Calculated properties

Task: estimate the DFT (r2SCAN) result for Ni at the Σ7 symmetric tilt GB with (321) boundary plane and [-111] rotation axis in fcc Rh (Γ = 1/0.81 atoms/nm²) (remark: not checked against measurements; the host has moments that may be an artifact).
Answer: solute energy at the most stable free-surface site on either side of the fracture, relative to substitutional solution in bulk Rh (negative = segregates) -0.43 eV